First-principles data

We ran r²SCAN on an O atom (bonded to 1 In, 1 Ga and 1 Zn; 3.58 Å from the defect) at interstitial H (charge -1; as a hydroxyl; nearest metals Ga at 2.4 Å, Zn at 2.8 Å, In at 2.9 Å, Ga at 3.0 Å and Ga at 3.2 Å) in amorphous InGaZnO4 of low density (5.24 g/cm³) (remark: not checked against measurements; a learned potential made the glass; it may ionize in a larger cell; metals trap two of the electrons, and in HSE06 such forms are almost never as stable as charge +1; includes a lasting rearrangement of the glass; without the cell's charged background, about 0.2 eV higher per unit of positive charge; with the core hole its sign may differ) and found that its initial-state O 1s core-level binding energy shift relative to the O average in the defect-free film is -0.23 eV and its O 1s BE shift (initial state only, same atom, defective minus pristine) is -0.06 eV.